DFT results

rhombohedral Ca1 F2 Hf1 O2 (R3m, No. 160), (11-20) slab, 7.4 Å slab by GGA-PBE -> electron affinity 1.63 eV
orthorhombic As1 In3 Sb2 (Imm2, No. 44), (010) slab, 6.8 Å slab by GGA-PBEsol -> electron affinity 4.55 eV
tetragonal WS3 (tungsten(VI) sulfide) (P4/ncc, No. 130), sheet, layer number N = 1 by HSE06@PBE -> electron affinity 4.29 eV
ilmenite-type potassium metaantimonate, (11-20) slab, 8.2 Å slab by r²SCAN -> electron affinity 3.85 eV
Sn2GeSe6 (P-31m), sheet, 2 layers by HSE06@PBE -> electron affinity 5.35 eV
rhombohedral elemental bismuth, (0001) slab, 3.9 Å slab by r²SCAN -> electron affinity 4.10 eV
K2PtC2, (11-20) film, about 10 Å thick (on the ordered crystal's own axes) by HSE06@PBE -> electron affinity 1.45 eV
wurtzite AlN (P63mc), (10-10) surface, 16.2 Å film by SCAN -> electron affinity 2.71 eV [measured: AlN (wurtzite, P63mc): electron affinity = 1.9 eV (298 K)]
trigonal Ge2 Sc2 Se5 (P-3m1, No. 164), sheet, layer number N = 1 by LDA -> electron affinity 5.21 eV
Bi1 S3 Sb1, sheet by HSE06@PBE -> electron affinity 5.10 eV
B1 sodium fluoride, (001) slab, 9.4 Å slab by HSE06@PBE -> electron affinity 0.96 eV
Sb4Se3Te3 (C2/m), sheet, 2 layers by PBE+D3 -> electron affinity 4.35 eV
TlSe-type thallium indium telluride, (101) slab, 5.4 Å slab by LDA -> electron affinity 4.25 eV
ecandrewsite (zinc metatitanate), (0001) slab, 9.2 Å slab by GGA-PBEsol -> electron affinity 3.31 eV
orthorhombic Pb3 S1 Se2 (Immm, No. 71), (100) slab, 8.5 Å slab by HSE06 -> electron affinity 3.29 eV
MgCd3SSe3 (R3m), (11-20) surface, 6.4 Å film by RPBE -> electron affinity 3.55 eV